Calculations on BaPtCd₃ (I4mm, tetragonal) with TM yield an average DOS within approximately ±0.2 eV of the Fermi level of 0.508 states/eV per atom.
With r2SCAN, we obtain for In₄NAs₂Sb (R3m, rhombohedral) an average DOS within approximately ±0.2 eV of the Fermi level of 0.098 states/eV per atom.
Calculations on VMo₅ (Cmmm, orthorhombic) with LDA yield an average DOS within approximately ±0.2 eV of the Fermi level of 0.548 states/eV per atom.
Calculations on Y₃PdNiCuAl₃ (P-6, hexagonal) with WC yield an average DOS within approximately ±0.2 eV of the Fermi level of 0.751 states/eV per atom.
With PBEsol, we obtain for BeCu₂ (I4/mmm, tetragonal) an average DOS within approximately ±0.2 eV of the Fermi level of 0.258 states/eV per atom, a Voigt–Reuss–Hill shear modulus of 71.22 GPa, a VRH Young's modulus of 186.2 GPa, an elastic constant C11 of 203.5 GPa, an elastic constant C12 of 134.0 GPa and an elastic constant C13 of 141.6 GPa.
With optB88-vdW, we obtain for Hf₃BN₂ (Immm, orthorhombic) an average DOS within approximately ±0.2 eV of the Fermi level of 0.215 states/eV per atom.
With r2SCAN, we obtain for ZrTiPbO2 (Cmcm) an average DOS within approximately ±0.2 eV of the Fermi level of 0.443 states/eV per atom, a spin polarisation near the Fermi level of 66.49 % and a largest local magnetic moment (spin contribution) of 0.881 μ_B.
With vdW-DF-C09, we obtain for TiSnTaSe₆ (P3m1, trigonal) (ε_biax = +2% in the (10-10) plane, all other strains zero) an average DOS within approximately ±0.2 eV of the Fermi level of 0.339 states/eV per atom.
With r2SCAN+D3(BJ), we obtain for hexagonal Sb₂Te (P-3m1, trigonal) (+0.8% [1-100] uniaxial strain) an average DOS within approximately ±0.2 eV of the Fermi level of 0.070 states/eV per atom, an energy relative to the unstrained structure of 0.314 meV/atom and a uniaxial normal stress (compression negative) of 0.414 GPa.
With vdW-DF-cx, we obtain for Lu₂RhNi₃ (R-3m, rhombohedral) an average DOS within approximately ±0.2 eV of the Fermi level of 0.931 states/eV per atom.
Calculations on SrPdSb (P-6m2) with SCAN yield an average DOS within approximately ±0.2 eV of the Fermi level of 0.496 states/eV per atom and a mean Fermi velocity ⟨vF⟩ of 6.179 10⁵ m/s.
With PBEsol, we obtain for RuIr₄ (R-3m, rhombohedral) an average DOS within approximately ±0.2 eV of the Fermi level of 0.893 states/eV per atom, a Voigt–Reuss–Hill shear modulus of 244.4 GPa, a VRH Young's modulus of 604.0 GPa, an elastic constant C11 of 738.6 GPa, an elastic constant C12 of 220.7 GPa and an elastic constant C13 of 188.2 GPa.
Calculations on NiCo₂SiGe (P-6m2, hexagonal) with r2SCAN yield an average DOS within approximately ±0.2 eV of the Fermi level of 0.865 states/eV per atom, an unscreened plasma energy averaged over polarisation directions of 4.133 eV, a Drude ħω_p (ab-plane component) of 4.510 eV, a c-axis Drude plasma frequency of 3.251 eV, a bulk resistivity × MFP, directional mean of 10.97 10⁻¹⁶ Ω m² and a basal-plane ρλ of 9.602 10⁻¹⁶ Ω m².
With LDA, we obtain for MgRh₂NiC (P4/mmm, tetragonal) (ε_biax = -2.4% in the (110) plane, all other strains zero) an average DOS within approximately ±0.2 eV of the Fermi level of 0.256 states/eV per atom, an energy relative to the unstrained structure of 23.55 meV/atom and a direction-averaged in-plane stress σip (positive for tension) of -13.90 GPa.
Calculations on In₇Sn₂ (P-31m, trigonal) with WC (remark: doubtful) yield an average DOS within approximately ±0.2 eV of the Fermi level of 0.460 states/eV per atom.
With LDA (VWN), we obtain for HfTaTi₂N₄ (Pmm2, orthorhombic) an average DOS within approximately ±0.2 eV of the Fermi level of 0.435 states/eV per atom.
With HSE06, we obtain for SrCo2As2 (I4/mmm) (remark: doubtful: it relaxed to a cell whose proportions differ from the given one's by over 8%) an average DOS within approximately ±0.2 eV of the Fermi level of 0.312 states/eV per atom, a spin polarisation near the Fermi level of 7.48 % and a largest local magnetic moment (spin contribution) of 1.144 μ_B.
With PBEsol+SOC, we obtain for AgHg₂GaO₄ (I-42m, tetragonal) an average DOS within approximately ±0.2 eV of the Fermi level of 0.298 states/eV per atom.
Calculations on Ir2TiAl4 (R-3m) (on the lattice of Ir2CuAl4) with PBEsol yield an average DOS within approximately ±0.2 eV of the Fermi level of 0.326 states/eV per atom.
Calculations on AgGaSn2 (P4/mmm) with SCAN+rVV10 yield an average DOS within approximately ±0.2 eV of the Fermi level of 0.349 states/eV per atom.
Calculations on TiNbAlC (P-3m1, trigonal) with HSE06 yield an average DOS within approximately ±0.2 eV of the Fermi level of 0.223 states/eV per atom.
With rMS-RPBEl, we obtain for Ca₃Ag₂Si (P4/mmm, tetragonal) (constrained to the Ca₃Ag₂Ga lattice) an average DOS within approximately ±0.2 eV of the Fermi level of 0.477 states/eV per atom.
With PBEsol, we obtain for AlB2-type zirconium diboride (biaxially strained by +0.5% in the (10-10) plane) an average DOS within approximately ±0.2 eV of the Fermi level of 0.102 states/eV per atom, an energy relative to the unstrained structure of 0.971 meV/atom and a direction-averaged in-plane stress σip (positive for tension) of 3.050 GPa.
With PBEsol, we obtain for WC-type ruthenium monoboride an average DOS within approximately ±0.2 eV of the Fermi level of 0.269 states/eV per atom, a mean Fermi velocity ⟨vF⟩ of 6.717 10⁵ m/s, an unscreened plasma energy averaged over polarisation directions of 5.881 eV, a Drude ħω_p (ab-plane component) of 6.704 eV, a c-axis Drude plasma frequency of 3.724 eV and a bulk resistivity × MFP, directional mean of 10.44 10⁻¹⁶ Ω m².